First-principles data

We ran PBE0-D3(BJ)/SMD//B3LYP-D4 with no outer waters on the aqueous conversion of [Ce(C3H6NO3)(H2O)6]²⁺ (capped square antiprismatic, doublet, ligand bound by 1 alcohol OH, 1 amine N and 1 carboxyl O, protonated at coordinated alcohol O) to [Ce(C3H6NO3)(H2O)5]²⁺ (dodecahedral, doublet, ligand bound by 1 alcohol OH, 1 amine N and 1 carboxyl O, protonated at coordinated alcohol O) (balanced by liquid water; ligand, in any protonation state: L-serinate) (remark: not checked against measurements) and found that its ΔG°(25 °C) is -1.3 kJ/mol.